First-principles data

Q: What does DFT-PBEsol give for the (11-20) surface of MgGeN2 in P3m1 (9.6 Å film)?
A: The electron affinity is 4.0 eV.

Task: estimate the DFT-PBEsol result for P substituting for S in a sheet of MoS2 (7.14% P).
Answer: height between the outermost atoms 3.114 Å, mean distance from the doped site to its 3 nearest neighbours 2.400 Å and change in area per atom 0.858 %

Task: estimate the PBE+D3(BJ) result for ordered Ba₀.₅Sr₀.₅FCl in Imma, No. 74 (remark: doubtful: it includes the strain energy of another functional's geometry).
Answer: energy of mixing from BaFCl and SrFCl in the P4/nmm structure 12.36 meV/atom

Task: estimate the DFT-PBEsol result for the (001) surface plane of Pd4 Se1 in P4̄2₁c, No. 114 (8.5 Å film).
Answer: surface energy 1.4 J/m2

Task: estimate the DFT-PBEsol result for the (100) surface plane of Hf1 Ni2 Si2 in I4/mmm, No. 139 (7.4 Å film).
Answer: work function 4.7 eV

When AlAs (F-43m) is measured, the ionisation energy is 6 eV.
Q: What does DFT-PBE give for the (110) surface of zinc-blende AlAs in F-43m (10.0 Å film)?
A: The ionization energy is 5.3 eV.

Q: What does PET-MAD-S 1.6+D3(BJ) (machine-learned potential) give for Bi2Sb2STe2Se3 in Cm?
A: The volume is 29 Å³/atom.

Q: What does r2SCAN+D3(BJ) give for an ultrathin sheet of Bi1 Sb1 Se2 Te1 in R3m, No. 160 (1 layer)?
A: The electron affinity is 4.6 eV.